We ran HSE06 on r2SCAN geometries on an In atom (neighbours O at 2.14, 2.18, 2.19, 2.23, 2.24 and 2.35 Å; nearest metal Ga at 2.96 Å; 4.55 Å from the defect) at interstitial H (charge 0; as H on metal; nearest metals Zn at 1.8 Å, Zn at 1.9 Å, In at 2.5 Å, Ga at 2.8 Å and Zn at 3.4 Å) in a-InGaZnO4 model prepared by cooling at 3 K/ps (remark: a learned potential made the glass; the structure isn't a minimum in HSE06; this form is never the stable one in HSE06) and found that its net s spin on the atom (in its PAW sphere) is -0.001 electrons, its net p spin on the atom (in its PAW sphere) is 0.000 electrons and its net d spin on the atom (in its PAW sphere) is 0.001 electrons.